We ran r²SCAN+U and HSE06 on Zn3Mn9O16 (P-4m2, tetragonal) and found that its frequency ω of the strongest infrared-active mode is 500 1/cm, its IIR of the strongest band is 10153 km/mol, its total integrated IR intensity is 18330 km/mol and its highest LO frequency of the IR-active modes is 721 1/cm.

We ran r²SCAN on tetragonal GeO2 and found that its frequency ω of the strongest infrared-active mode is 311 1/cm, its IIR of the strongest band is 933 km/mol, its total integrated IR intensity is 2480 km/mol and its highest LO frequency of the IR-active modes is 822 1/cm.

When InO(OH) (Pmn2_1, orthorhombic) is calculated with r²SCAN, the frequency ω of the strongest infrared-active mode is 2665 1/cm, the IIR of the strongest band is 2468 km/mol, the total integrated IR intensity is 5266 km/mol and the highest LO frequency of the IR-active modes is 2818 1/cm.

When K4CdP2 (R-3m, rhombohedral) is calculated with r²SCAN+rVV10 and r²SCAN, the frequency ω of the strongest infrared-active mode is 349 1/cm, the IIR of the strongest band is 583 km/mol, the total integrated IR intensity is 1303 km/mol and the highest LO frequency of the IR-active modes is 380 1/cm.

When CaLaNS (R3m, rhombohedral) is calculated with r²SCAN, the frequency ω of the strongest infrared-active mode is 206 1/cm, the IIR of the strongest band is 1779 km/mol, the total integrated IR intensity is 4157 km/mol and the highest LO frequency of the IR-active modes is 469 1/cm.

We ran r²SCAN+U and HSE06 on AgFeF5 (C2/c, monoclinic) and found that its frequency ω of the strongest infrared-active mode is 533 1/cm, its IIR of the strongest band is 1016 km/mol, its total integrated IR intensity is 2834 km/mol and its highest LO frequency of the IR-active modes is 667 1/cm.

We ran r²SCAN and HSE06 on Cu2MgCr4S8 (R-3m) and found that its frequency ω of the strongest infrared-active mode is 341 1/cm, its IIR of the strongest band is 1227 km/mol, its total integrated IR intensity is 4751 km/mol and its highest LO frequency of the IR-active modes is 420 1/cm.

When Li2SrSiO4 (P3_121, trigonal) is calculated with r²SCAN, the frequency ω of the strongest infrared-active mode is 898 1/cm, the IIR of the strongest band is 656 km/mol, the total integrated IR intensity is 4432 km/mol and the highest LO frequency of the IR-active modes is 977 1/cm.

We ran r²SCAN+U and HSE06 on Ba3Mn2RuO9 (R3m) and found that its frequency ω of the strongest infrared-active mode is 506 1/cm, its IIR of the strongest band is 4385 km/mol, its total integrated IR intensity is 17426 km/mol and its highest LO frequency of the IR-active modes is 740 1/cm.

We ran r²SCAN on gamma-CuBr (F-43m, cubic) and found that its frequency ω of the strongest infrared-active mode is 132 1/cm, its IIR of the strongest band is 103 km/mol, its total integrated IR intensity is 103 km/mol and its highest LO frequency of the IR-active modes is 158 1/cm. Experiment gives CuBr (F-43m) a zone-centre LO phonon of 169 cm⁻¹.

When AgCd2InS4 (Cm) is calculated with r²SCAN+rVV10 and r²SCAN, the frequency ω of the strongest infrared-active mode is 221 1/cm, the IIR of the strongest band is 398 km/mol, the total integrated IR intensity is 2089 km/mol and the highest LO frequency of the IR-active modes is 343 1/cm.

When cubic YOF (F-43m, cubic) is calculated with r²SCAN, the frequency ω of the strongest infrared-active mode is 268 1/cm, the IIR of the strongest band is 1620 km/mol, the total integrated IR intensity is 1770 km/mol and the highest LO frequency of the IR-active modes is 564 1/cm.